Computed values

rev-vdW-DF2 predicts that LiZnO [R3̄m, rhombohedral] has a volume of 13.4 Å³/atom.